intermetallic Pt3In3Sn2 (space group Pmm2), lattice parameters set to Pt3Cd3Sn2 values by GGA-PBE → density of electronic states g(E) within roughly 0.2 eV on either side of the Fermi level 0.465 states/eV per atom
barium strontium titanium oxide (BaSrTi2O6) (space group I4mm) by GGA-PBEsol → calculated bandgap energy 1.8 eV; vs lab value: Ba0.5Sr0.5TiO3 (alloy, Pm-3m): optical gap = 3.05 eV (film, spin-coated at 5500 rpm on Si(100), annealed 850 C, reflectance Tauc plot)
rutile SnO2 (space group P42/mnm), +2.25% shear strain between [100] and [001] by GGA-PBE → lowest ω_opt(Γ) (< 0 if imaginary) 108.7 cm-1
NiMn (space group P-6m2) by GGA-PBEsol (remark: doubtful) → density of electronic states g(E) within roughly 0.2 eV on either side of the Fermi level 1.521 states/eV per atom, average electron speed at the Fermi level 2.713 10⁵ m/s
ordered CdS0.25Se0.75 (space group Cm), under uniaxial strain of +2% in the [010] direction by GGA-PBEsol → electron band mass 0.07 mₑ
wolframite-type ScTaO4 (space group P2/c), +1.5% uniaxial strain along [001] by r²SCAN (remark: doubtful) → electron band mass 2.21 mₑ
Cu2InAlO4 (space group P2/m) by GGA-PBEsol → G_VRH 54.72 GPa, modulus of elasticity (Hill average) 146.9 GPa, harmonic mean of the directional hole effective masses 1.097 mₑ
natroxalate (NaCO2), under uniaxial strain of -1% in the [010] direction by GGA-PBEsol → maximum distance from Na to its first-shell neighbors 2.533 Å, mean transverse normal strain 0.428 %
tin platinum telluride (Sn4PtTe10) (space group P-3m1), at 6 GPa by r²SCAN → density of electronic states g(E) within roughly 0.4 eV on either side of the Fermi level 0.435 states/eV per atom
lead mercury tin sulfide (Pb3HgSnS5) (space group I4mm), at 1 GPa by vdW-DF-cx → average volume per atom 25 Å³ per atom
indium gold sulfide (In3Au5S4) (space group C2/m) by GGA-PBE → E_f -0.1 eV per atom
SnCsClIBr (space group P4/mmm), under uniaxial strain of -1.2% in the [100] direction by GGA-PBE → harmonic mean of the directional hole effective masses 0.052 mₑ, applied uniaxial stress (σ > 0 for tension) -0.495 GPa
tin sulfide (SnS2) (space group I4/m), under uniaxial strain of +1.5% in the [001] direction by DFT-LDA → energy relative to the unstrained structure 1.468 meV/atom, applied uniaxial stress (σ > 0 for tension) 1.165 GPa
B20 NiSi (space group P213) by GGA-PBE → cell parameter a 4.518 Å, crystal density 6.250 g cm⁻³, mean NN distance 2.365 Å, minimum first-shell coordination distance d_min of Si 2.365 Å, maximum distance from Si to its first-shell neighbors 2.450 Å; vs lab value: NiSi (orthorhombic, Pnma): density = 5.92 g/cm³ (theoretical density)
CaCu5-type LaNi5 (space group P6/mmm) by GGA-PBEsol → total magnetic moment per atom 0.2 μB per atom
Ag2MnSnS4 (space group I-42m), -2% biaxial strain in the (001) plane by GGA-PBEsol → (001) out-of-plane strain 2.845 %
iron platinum nickel boride (Fe2PtNiB2) (space group Fmm2) by r2SCAN+rVV10 → total magnetic moment per atom 0.9 μB per atom
intermetallic NiCuAl2 (space group R3m) by EAM (force field) (remark: doubtful: it relaxed to a cell whose proportions differ from the given one's by over 8%) → C44 30.76 GPa, Poisson's ratio (Voigt–Reuss–Hill average) 0.336, longitudinal sound velocity v_l (polycrystalline) 4.826 km s⁻¹, isotropic aggregate V_S 2.400 km s⁻¹, Debye temperature (elastic) 331.8 K
cubic ZrCoF6 by GGA-PBE (remark: not the ground state) → density of electronic states g(E) within roughly 0.2 eV on either side of the Fermi level 0.902 states/eV per atom, spin polarization near the Fermi level -100 %, maximum local spin moment 2.716 μB
Ge2Si (space group C2/m), at 8 GPa by HSE06@PBE → calculated direct band gap 1.597 eV
BiAgPI (space group Pm), at 1.5 GPa by GGA-PBEsol → calculated bandgap energy 0.0 eV
Ga2ScBP4 (space group Pm), at 8 GPa by DFT-LDA → electron band mass 0.47 mₑ
zirconium sulfide (ZrS2) (space group P42/nmc) by GGA-PBE → calculated direct band gap 0.807 eV
intermetallic LiPbAlBi2 (space group Pmmm), (001) plane strained biaxially by +1.2% by DFT-LDA → average volume per atom 30 Å³ per atom
NbFeCaBaO6 (space group F-43m) by GGA-PBE → average volume per atom 13 Å³ per atom
ordered Mg0.5Zn0.5O (space group P-3m1), under uniaxial strain of +2.4% in the [11-20] direction by rigid-ion Morse (force field) (remark: without LO-TO splitting) → highest optical phonon frequency at Γ 711 cm-1
fcc Cu by DFT-LDA → density of electronic states g(E) within roughly 0.2 eV on either side of the Fermi level 0.292 states/eV per atom, average electron speed at the Fermi level 10.97 10⁵ m/s, G_VRH 70.46 GPa, modulus of elasticity (Hill average) 189.2 GPa, C11 248.0 GPa, C12 176.3 GPa; vs lab value: shear modulus = 45 GPa (291 K), Young's modulus = 117 GPa (hard temper), C11 = 170 GPa (fcc, single crystal, 298 K), C12 = 122.1 GPa (fcc)
Sr2ZrRuO6 (space group I4/m), +2.4% uniaxial strain along [001] by MACE-MPA-0 (machine-learned potential) → average volume per atom 14 Å³ per atom
intermetallic Fe4Co (space group Fmmm), under uniaxial strain of +1% in the [010] direction by GGA-PBE → maximum distance from Co to its first-shell neighbors 2.473 Å, mean transverse normal strain -0.265 %
Al3As2Sb (space group I-4m2) by AM05 (remark: doubtful) → electron band mass 0.13 mₑ
Sb2OS2, freestanding sheet, +1.2% in-plane uniaxial strain perpendicular to the shortest lattice vector by HSE → calculated bandgap energy 2.8 eV
zinc indium aluminum oxide (Zn2InAl3O8) (space group R-3m) by GGA-PBEsol → cell parameter a 5.798 Å, c lattice constant 14.82 Å, crystal density 5.246 g cm⁻³, mean NN distance 1.948 Å, minimum first-shell coordination distance d_min of O 1.916 Å, maximum distance from O to its first-shell neighbors 2.124 Å